At the r2SCAN+rVV10 level, rock-salt MgO with 8 Be for Mg in 16 formula units (one quasi-random cell, stress-free, space group P1) (remark: not checked against measurements; the rock-salt cell is probably only metastable; the rock-salt cell is far from its ideal form) shows an effective co-ordination number of beryllium of 3.5.